Simulation summary

[DD-PBE0 on HSE06 geometries] bixbyite In2O3 (Ia-3), Ge on In's site next to N on O's site, charge +1, spin 1/2, on the In site with 6 O at a mean 2.18 Å, about C1 symmetry, nucleus: In with 6 O at 2.12 to 2.29 Å, 4.06 Å from the atom with the most spin (remark: this charge is never the stable one; the sign means little, as η is near 1): NQCC of ¹¹⁵In = -138 MHz
[HSE06] InGaZnO4 (No. 10), Mn_Ga defect, Ga and Zn ordered in rows, charge +1, spin 3/2, about Cs symmetry, nucleus: In with 6 O at 2.13 to 2.26 Å, 3.62 Å from the atom with the most spin, mean of 2 alike (remark: the sign means little, as η is near 1): NQCC of ¹¹⁵In = -164 MHz, EFG asymmetry parameter η = 0.94